DFT results

We ran transition-state theory on optB88-vdW//r2SCAN+rVV10 on the reaction [C6H5N]H* + Ru(EtCp)2 → [C6H5N]Ru(EtCp)* + EtCpH (Ru(EtCp)2 = bis(ethylcyclopentadienyl)ruthenium) at a full inhibitor layer of aniline (bound by aniline → C6H6N* + H*; 1.4 per nm²), less one molecule per cell, on dried a-SiO2 with strained, exposed Si sites and 1.4 free OH/nm² (A = 1.45 nm², P = 10 Pa) (remark: not checked against measurements; crowded by its periodic images; one patch of a glass that a learned potential made; the slab has a lower form; with estimated vibrations) and found that its log10 of the net rate per site in s⁻¹ at 150 °C, ignoring competing reactions is -23.7, its log10 of the net rate per site in s⁻¹ at 250 °C, ignoring competing reactions is -18.8 and its log10 of the net rate per site in s⁻¹ at 350 °C, ignoring competing reactions is -16.3.

We ran ωB97M-V//r2SCAN+rVV10 on the reaction Ru(PhEt)(Et-chd) → Ru(PhEt)* + Et-chd (Ru(PhEt)(Et-chd) = (1-ethyl-1,4-cyclohexadiene)(ethylbenzene)ruthenium) on HfO2 (amorphous, bare surface) (1.19 nm² supercell) (remark: r2SCAN+rVV10 missed its lab check on barriers; a lower path may exist; crowded by its periodic images; one patch of a glass that a learned potential made) and found that its activation barrier relative to the adsorbed state is 1.63 eV and its ΔE_TS (vs. separated reactants) is -0.22 eV.